Computed values

The nearest metal to an H on metal at interstitial H (charge -1) in amorphous multicomponent oxide with In, Ga and Zn cations in a mole ratio of 3:2:1 was studied in LAK ΔSCF on r²SCAN geometries (remark: not checked against measurements; a learned potential made the glass; some sites include a lasting rearrangement of the glass; most sites probably have a lower form), where its 1σ spread of the Ga 2p core-level binding-energy shift over 9 sites where that atom is Ga equals 0.14 eV and its 1σ spread of the Zn 2p core-level binding-energy shift over 7 sites where that atom is Zn equals 0.20 eV.
Within HSE06 ΔSCF on r²SCAN geometries, a metal with a share of the trapped electrons at an O vacancy holding one H (charge -1; with two electrons trapped on metals) in amorphous Ga-Zn-O with Ga:Zn = 5:1 (remark: not checked against measurements; a learned potential made the glass; some sites include a lasting rearrangement of the glass) is found to have a 1σ spread of the Ga 2p core-level binding-energy shift over 52 sites where that atom is Ga of 0.25 eV.